Simulation summary

When a Si-for-Sb substitution (site 1 of 8) in monoclinic ordered Ga₀.₅Al₀.₅Sb (Cm, #8) (6.25% Si) is calculated with DFT-r2SCAN, the a-axis length is 14.37 Å, the lattice parameter b is 4.324 Å, the unit cell dimension c is 15.02 Å, the average nearest-neighbor distance at the 4-coordinate dopant site is 2.442 Å and the atomic volume change ΔΩ/Ω_0 is -1.680 %.